We ran PET-MAD (a learned potential) on O migration at the model B Si(001)–SiO2 boundary (pathway Si3+–Si3+–O, entry 1, r(Si–Si) = 2.26 Å, θ(Si–O–Si) = 123°) at strain ε = -5.0% and found that its hop reaction energy (E_FS − E_IS) is 6.56 eV and its E_m is 7.14 eV. When Se migration along Ge-Si²⁺-O with Ge substituting for Si⁰ at the Si(001)/SiO2 interface under -1.5% strain (model B, entry 21, Si-Si bond length 2.35 Å, Si-O-Si angle 142°) is calculated with PET-MAD (a learned potential), the hop reaction energy (E_FS − E_IS) is 2.25 eV and the E_m is 3.39 eV.